DFT results

We ran PET-OMAD-S (machine-learned potential) on KAuC2N2 in No. 166 and found that its formation energy is -0.03 eV atom⁻¹.
We ran r2SCAN+D3(BJ)-ATM on C18H10Cl2O2Te2 in P-1 and found that its formation energy is -0.10 eV atom⁻¹.
When B4Al3NAs6 in No. 160 is calculated with r2SCAN, the formation energy is 0.09 eV atom⁻¹.
When YSc2AlC in No. 123 is calculated with vdW-DF2, the formation energy is -0.63 eV atom⁻¹.
When NbRh in No. 123 is calculated with r2SCAN, the formation energy is -0.46 eV atom⁻¹.
We ran r2SCAN on La2Si2O7 in Fd-3m and found that its formation energy is -3.14 eV atom⁻¹.
When TiNi2Zn in No. 123 is calculated with r2SCAN+rVV10, the formation energy is -0.35 eV atom⁻¹.
We ran WC on RbIn2TlSe4 in P-6m2 (remark: doubtful: it includes the strain energy of another functional's geometry) and found that its formation energy is -0.75 eV atom⁻¹.
When GdCuO3 in No. 167 is calculated with OFR2 (remark: doubtful: it includes the strain energy of another functional's geometry), the formation energy is -2.09 eV atom⁻¹.
When Na2LiWO3F3 in No. 146 is calculated with LDA (remark: doubtful: it includes the strain energy of another functional's geometry), the formation energy is -2.86 eV atom⁻¹.
When Cu5BiO5 in No. 12 is calculated with PBEsol, the formation energy is -0.43 eV atom⁻¹.
When LaZrP2 in No. 166 is calculated with SCAN+rVV10 (remark: doubtful: it includes the strain energy of another functional's geometry), the formation energy is -1.65 eV atom⁻¹.
When Rb2N2F in C2/m is calculated with LDA (remark: doubtful: it includes the strain energy of another functional's geometry), the formation energy is -1.31 eV atom⁻¹.
We ran HSE06 on Cd2Zn3Ga3 in R32 and found that its formation energy is 0.09 eV atom⁻¹.
When MgCdCu2Te4 in No. 119 is calculated with BEEF-vdW (remark: doubtful: it includes the strain energy of another functional's geometry), the formation energy is -0.16 eV atom⁻¹.
When AlCo3Ag in No. 160 is calculated with r2SCAN, the formation energy is 0.11 eV atom⁻¹.
We ran LDA on InBN2 in No. 160 (remark: doubtful: it includes the strain energy of another functional's geometry) and found that its formation energy is -0.16 eV atom⁻¹.
When TaCrGe in No. 189 is calculated with r2SCAN, the formation energy is -0.18 eV atom⁻¹.
We ran r2SCAN+rVV10 on RhSnTe in No. 14 (remark: doubtful: it includes the strain energy of another functional's geometry) and found that its formation energy is -0.54 eV atom⁻¹.
We ran rev-vdW-DF2 on IrSnTe4 in P2/m and found that its formation energy is -0.15 eV atom⁻¹.
We ran optB88-vdW on Mn5Pd in P-62m and found that its formation energy is 0.06 eV atom⁻¹.
We ran PBEsol on Hf3Ta2N5 in No. 12 and found that its formation energy is -1.64 eV atom⁻¹.
We ran LDA on Mn2W5 in No. 12 (remark: doubtful: it includes the strain energy of another functional's geometry) and found that its formation energy is 0.20 eV atom⁻¹.
We ran HSE06+D3(BJ) on InSe in No. 194 (wurtzite starting geometry) (remark: doubtful: it includes the strain energy of another functional's geometry) and found that its formation energy is -0.33 eV atom⁻¹. As measured, InSe (phase not stated) has a formation enthalpy of -28 kcal/mol (298 K).